DFT results

formula & system & method & remark & result \\
\hline
reaction 1/2 [Al(N(CH3)2)3]2(g) + 1/4 [CuCl]4(g) → Cu(s) + Al(N(CH3)2)2Cl(g) + CH3NCH2(g) + 1/2 H2(g) & - & ωB97M(2) with measured sublimation enthalpies & the same calculation in ωB97M-V missed its lab check & ΔH_rxn(298 K) 1.47 eV \\
amorphous ternary oxide containing indium and gallium in a mole ratio of 2 to 1 & O atom (bonded to 3 In at 2.04 to 2.17 Å), defect-free, quenched sample 7 & r2SCAN with semicore states & such values missed their lab check; a learned potential made the glass & ¹⁷O NMR quadrupolar coupling parameter C_Q 4.68 MHz \\
amorphous SrTiO3 & reaction Sr-O + NH3 → Sr-NH2 + H-O of one molecule with one Sr-O bond, at one 2.54 Å bond picked for a low transition state, with the attacked Sr bonded to 6 O, and the leaving O to 1 Ti and 3 Sr at angles of 98°, 109° and 133° to the bond & r2SCAN+rVV10 & this method missed its lab check on reaction energies; a learned potential made the glass; other bonds change too; the search is unsure in glasses with a metal; the attacked bond doesn't fully break & reaction energy relative to the gas-phase molecule and the pristine glass (negative = exothermic) 0.08 eV \\
amorphous In-Ga-Zn-O (In:Ga:Zn = 1:3:2) & Zn atom (bonded to 4 O; 2.44 Å from the defect) at interstitial H (charge +1; as a hydroxyl; nearest metals Zn at 2.4 Å, In at 2.5 Å, Zn at 2.6 Å, Ga at 2.8 Å and Zn at 3.5 Å) & LAK on r2SCAN geometries & such values missed their lab check; a learned potential made the glass & ⁶⁷Zn quadrupole coupling C_Q (eQV_zz/h) 17.5 MHz \\